Q: What does HSE06 (partly with r²SCAN force constants) + T-matrix and Boltzmann transport give for copper on the carbon site in 4H-SiC (4H phase, Cu displaced from the quasi-cubic C site on relaxation, +3 charge state, 1×10²⁰ defects per cm³, without phonon-electron scattering, isotropic average) (remark: the same calculation in r2SCAN missed its lab check on dopants that give free carriers; the defect's scattering is probably a little low; may not be converged in the phonon mesh; from a small supercell, whose images affect the defect strongly)?
A: The lattice contribution to the thermal conductivity at 200 K is 213 W m⁻¹ K⁻¹, the lattice contribution to the thermal conductivity at 400 K is 114 W m⁻¹ K⁻¹ and the lattice contribution to the thermal conductivity at 600 K is 83.9 W m⁻¹ K⁻¹.